## low-density a-InGaZnO$_4$ (ρ = 4.75 g/cm³), Ga atom (bonded to 4 O; 2.46 Å from the defect) at interstitial H (charge +1; as a hydroxyl; nearest metals Zn at 2.4 Å, Ga at 2.5 Å, Zn at 2.7 Å, Zn at 3.3 Å and Zn at 3.3 Å)
LAK on r2SCAN geometries results
remark: such values missed their lab check; a learned potential made the glass; includes a lasting rearrangement of the glass
NQCC C_Q for Ga-71: 20.6 MHz